amorphous In-Ga-Zn oxide (In:Ga:Zn = 1:2:1), Ga atom (bonded to 5 O; 3.15 Å from the defect) at an O vacancy holding one H (charge -1; as H on metal; the missing O was bonded to 3 Ga; nearest metals Ga at 1.4 Å, Zn at 2.0 Å, Ga at 2.3 Å, Zn at 3.0 Å and Ga at 3.2 Å) by r²SCAN (remark: such values missed their lab check; a learned potential made the glass; metals trap two of the electrons, and in HSE06 such forms are almost never as stable as charge +1) → quadrupole coupling C_Q of ⁷¹Ga 26.7 MHz, field-gradient asymmetry η 0.20
Si–Ga pair (neutral atoms, isolated), lowest electronic state found, relative to the separate atoms by scalar-relativistic Hartree-Fock (remark: not checked against measurements) → interaction energy (1.1 Å apart) 44.79 eV, interaction energy (1.2 Å apart) 30.62 eV, interaction energy (1.3 Å apart) 21.07 eV, interaction energy (1.4 Å apart) 14.38 eV, interaction energy (1.5 Å apart) 9.645 eV, interaction energy (1.6 Å apart) 6.301 eV
a free-standing (101) film of 8 cation layers cut from polar orthorhombic (Pca21) HfO2, polar axis c, 1×2 cell, with 3 × (F⁻ added on the positive face and O replaced by F on the negative face) per 73 Å² cell by r2SCAN+rVV10 (remark: not checked against measurements) → effective coordination number in cation layer 1 (counted from the polarization's positive face) 5.2, effective coordination number in cation layer 2 (counted from the polarization's positive face) 6.7, effective coordination number in cation layer 3 (counted from the polarization's positive face) 6.7, effective coordination number in cation layer 4 (counted from the polarization's positive face) 6.8, effective coordination number in cation layer 5 (counted from the polarization's positive face) 6.7, effective coordination number in cation layer 6 (counted from the polarization's positive face) 6.6
reaction O2* → 2 O* on Ru(0001) precovered with 2.0 tmm per nm², 1.02 nm² cell, tmm: trimethylenemethane by r2SCAN+rVV10//rev-vdW-DF2 (remark: the same calculation in rev-vdW-DF2 missed its lab check on clean surfaces' barriers; any barrier to entering the layer is left out; no saddle, as the path falls straight to the products; the top lies below the separated reactants or products) → energy of the proposed path's top relative to the gas-phase reactant -2.46 eV
BAs (space group F-43m), in shear on (111) along [-1-12], other stresses relaxed by r²SCAN → strain normal to the plane (at 1.4% shear strain) 0.0 %, strain normal to the plane (at 3.5% shear strain) 0.1 %, strain normal to the plane (at 7% shear strain) 0.2 %, strain normal to the plane (at 10.5% shear strain) 0.5 %, strain normal to the plane (at 14% shear strain) 1.0 %, strain normal to the plane (at 17.5% shear strain) 1.6 %
B19 AuCd (space group Pmma), averaged over orientations, single crystal with fully diffuse surfaces by r2SCAN+SOC + a Boltzmann size-effect model (remark: not checked against measurements; its bulk resistivity comes from a calculation that missed its lab check) → square-wire resistivity at 295 K (5 nm wide) 28.0 μΩ cm, square-wire resistivity at 295 K (10 nm wide) 18.7 μΩ cm, square-wire resistivity at 295 K (20 nm wide) 14.0 μΩ cm, square-wire resistivity at 295 K (50 nm wide) 11.2 μΩ cm
the reaction CH3NHCH* → CH3NHC* + H* on Al/Co-terminated CoAl(110) by optB88-vdW//rev-vdW-DF2 (remark: not checked against measurements) → reaction energy (each species adsorbed separately) -0.95 eV
alpha-quartz silica, point defect Ir_Si, charge 0, spin 3/2, about C1 symmetry, nucleus: O with 1 Si at 1.61 Å and 1 Ir at 1.84 Å, 1.84 Å from the atom with the most spin by HSE → principal ¹⁷O hyperfine value (smallest in size) 5.71 MHz, principal ¹⁷O hyperfine value (middle in size) -10.2 MHz, principal ¹⁷O hyperfine value (largest in size) -22.0 MHz, core-polarization part of the isotropic ¹⁷O hyperfine coupling 11.8 MHz
H interstitial in amorphous InGaZnO4 (cooling rate 3 K/ps), 168-atom sample no. 8 by HSE06 (relaxed in HSE06) (remark: a learned potential made the glass; the activation energy is too high, to judge by measurements) → long-range migration barrier from the deepest site (charge +1) 1.26 eV
interstitial H near the interface of Al2O3 on Si(001), 7.9 Å into the Si from interface 2, the lower (001) face of Si against Al2O3, bonded to 2 Si at charge +1, bonded to 1 Si at charge -1 by HISS (remark: one site in one model; the same calculation in HSE06 missed its lab check) → transition level above valence band of Si (+1/-1) 1.05 eV
clean W(110) vs. a-Si3N4 bearing 4.3 NH2/nm² and 4.3 NH/nm², initial uptake of Mo(CO)6 after the inhibitor pyrrole (100 Pa; a layer with a one-molecule gap in each cell wherever it stays), precursor at 10 Pa by transition-state theory on optB88-vdW//r2SCAN+rVV10 (no better than guessing on published processes) (remark: r2SCAN+rVV10 missed its lab check on sticking probabilities; first steps on ideal surfaces, not a film's selectivity; one patch of a glass that a learned potential made; the slab has a lower form; this approach missed its lab check on selectivity; uptake on Si3N4 is rough; uptake on W(110) is rough) → log10 of the uptake rate on W(110) over that on Si3N4 (150 °C) 6.0, log10 of the uptake rate on W(110) over that on Si3N4 (250 °C) 3.9
Zn-substituted Cu(110) (one host atom replaced in the top layer) by BEEF-vdW on rescaled rev-vdW-DF2 geometries (remark: the same calculation in rev-vdW-DF2 missed its lab check on pure metals) → substitution energy (Zn taken from solid Zn, Cu returned to solid Cu) -0.49 eV, segregation energy (from the like site 3.7 Å deep, negative if this site is favored) -0.29 eV